compound, method, remark, result
H-decorated Σ11(113) Rh GB (interstitial positions 1 and 2 occupied), "PET-MAD (a learned potential, grain ang: 20, relaxed ang: 12)", -, E_seg per defect -0.13 eV; grain-boundary energy γGB 0.0800 J/m2; GB excess volume 0.422 Å
"oxygen on Ti(0001), after 100 L of O2 at 300 K", kinetic Monte Carlo on the mean of r2SCAN and BEEF-vdW, a bulk oxide is more stable, oxygen coverage 0.99 ML
"Si hopping along O-Si⁴⁺-O at a Si(110)/SiO2 interface, model B (around 6: Si-O-Si 129° and 150°)", HSE06, -, formation energy with respect to the atom in crystalline silicon 3.09 eV
a (10-12) grain boundary in Ru with C in hole 1, "PET-MAD (a learned potential, grain ang: 18, relaxed ang: 13)", -, E_seg per defect -0.12 eV; grain-boundary energy γGB 0.62 J/m2; GB excess volume 0.389 Å
O/Ta(110) system at an applied strain of +2%, the mean of r2SCAN and BEEF-vdW, -, adsorption energy of atomic oxygen at 1/4 monolayer coverage -5.13 eV; change in work function at a coverage of 1/4 monolayer -0.38 eV; energy of surface–subsurface layer interchange in the presence of chemisorbed O 0.00 eV/atom
O2/Re(0001) (θO = 1/4 ML), "r2SCAN (VASP, free layers: 3, k points: 12, layers: 6, spin orbit: False)", may be unconverged, φ of the starting surface before O2 is added 5.11 eV
O on Zn/Zn/Cu(111) (ε = +2.7%), the mean of r2SCAN and BEEF-vdW, the structure didn't stay intact, "adsorption energy of atomic oxygen at 1/4 monolayer coverage -1.58 eV; ΔE_ads(O, 1/4 → 1/2 ML) -1.31 eV; energy of surface–subsurface layer interchange in the presence of chemisorbed O 0.00 eV/atom"
jump of sulfur along O–Si(IV)–O around site 128 in model D of amorphous SiO2 (∠Si–O–Si = 150° and 133°), "r2SCAN (CP2K, relaxed)", -, reaction energy ΔE for the diffusion step -1.67 eV
"Al substituting for Si in plane 3 (site 1, 4 Si neighbors) at the a-Ti0.50Si0.50/Si interface, sample 11", "r2SCAN (our DFT code, unrelaxed, k points: 2)", -, impurity segregation energy from the bulk -0.63 eV; ΔΦBn 0.298 eV
a Σ5(210) grain boundary in Cu with C in hole 1 and C in hole 2, "r2SCAN (VASP, on a learned potential's structure, cutoff ev: 450, mesh ang: 32)", -, E_seg per defect -1.32 eV; grain-boundary energy γGB -1.96 J/m2
"Se-doped a-Ti0.33(Si,Ge)0.67/Si0.5Ge0.5 contact (sample 4, dopant on Ge site 3 in plane 5, with 1 Ge and 3 Si neighbors)", HSE06 + spin-orbit coupling, -, impurity segregation energy from the bulk -0.34 eV; ΔΦBn -0.553 eV
O adlayer on a monolayer Cu film atop Ir on Os(0001) under an imposed strain of -2%, the mean of r2SCAN and BEEF-vdW, -, adsorption energy of atomic oxygen at 1/4 monolayer coverage -1.91 eV; energy of surface–subsurface layer interchange in the presence of chemisorbed O 0.37 eV/atom
the insertion of AlI into H3C-SiH3, CCSD(T) at the basis limit, -, insertion barrier ΔE‡ 171.63 kJ/mol; reaction energy ΔE -72.66 kJ/mol
O2/Os(0001) (clean surface), "HSE06 (VASP, layers: 4)", -, activation energy for O2 dissociation 0.18 eV; reaction energy for dissociative O2 adsorption -4.76 eV; φ of the starting surface before O2 is added 5.45 eV
"Ru (11-21) grain boundary with O at interstitial site 1, substitutional C at the loose site and substitutional S at the tight site", r2SCAN, -, GB excess volume 1.45 Å; specific GB resistivity γ 1.442 fΩ m²
oxygen adlayer formed by 30 langmuirs of O2 at 400 K on Ru(0001) strained by +2%, PET-MAD (a learned potential), -, Ead of the most recently adsorbed O atoms -2.27 eV; ⟨E_ads(O)⟩ -3.23 eV
"B substituting for Si in atomic layer 1 of the interface between amorphous Ti0.50Si0.50 and Si (site 3, coordinated by 4 Ti and 2 Si, sample 14)", "r2SCAN (VASP, unrelaxed, k points: 2)", -, impurity segregation energy from the bulk -0.16 eV; ΔΦBn 0.05 eV
"Se migration along the Si⁰-Si²⁺-O path at the Si(110)/SiO2 interface (model C, entry 10, Si-Si bond length 2.40 Å, Si-O-Si bond angle 135°)", "HSE06 (VASP, on relaxed structures)", -, energy barrier for the hop 1.76 eV
Σ13(510) grain boundary in W with B at interstitial site 1 and P at the roomy substitutional site, r2SCAN, -, E_seg per defect -2.21 eV; GB excess volume 1.16 Å; specific GB resistivity γ 1.056 fΩ m²
F2(HO)Si-OCH3 molecule, CCSD(T) at the basis limit, -, reaction energy with an F atom -1.644 eV
O_ads on Ru(0001) covered with one monolayer of Rh and then dosed with 10 L of O2 at 450 K, BEEF-vdW (VASP), -, Ead of the most recently adsorbed O atoms -1.59 eV; ⟨E_ads(O)⟩ -1.66 eV
C2F4 elimination from F3Si–CF2CF3, MP2 (Psi4), -, ΔE‡ 2.035 eV
"B for Si in the film (site 4, with 3 Ti, 1 Ge and 2 Si as neighbours) at a contact of amorphous Ti0.50(Si,Ge)0.50 on Si0.5Ge0.5, wide sample 9", HSE06 + spin-orbit coupling, -, impurity segregation energy from the bulk -0.44 eV; ΔΦBn 0.048 eV
a (10-12) grain boundary in Ru with O in hole 1 and O for its roomy atom, "r2SCAN (our DFT code, on a learned potential's structure, lead ang: 30, mesh ang: 28, transmission mesh ang: 130)", -, specific GB resistivity γ 0.751 fΩ m²